First-principles data

V2N in P-31m, No. 162, diffusion of interstitial tungsten | RPBE on r²SCAN geometries (remark: not checked against measurements; a lower path may be missing) | Em in the (001) plane 1.81 eV | solution energy at the highest saddle point, relative to bulk W 8.08 eV | interstitial migration energy Em along a path that never takes a substitutional site 2.21 eV
beta-Si3N4, sulfur–vacancy pair moving on the nitrogen sublattice, path: the lowest for long-range travel, charge +2 | HSE06 (remark: not checked against measurements) | activation barrier for hopping 5.23 eV